DFT results

Task: estimate the r2SCAN+U result for monoclinic Cr3Ga2O8 (C2/m, #12).
Answer: theoretical density 4.96 g/cm³ and decomposition energy (negative if stable) -6 meV/atom

Q: What does r2SCAN give for monoclinic BeF6KY (P2_1/m, #11)?
A: The enthalpy of formation is -3.89 eV atom⁻¹.

Task: estimate the r2SCAN result for hexagonal C2GaMo2Zr (P6_3/mmc, #194).
Answer: enthalpy of formation -0.44 eV atom⁻¹

Q: What does r2SCAN give for monoclinic C2CuN2Na (C2/m, #12)?
A: The theoretical density is 2.37 g/cm³ and the atomization energy per atom is 5.02 eV atom⁻¹.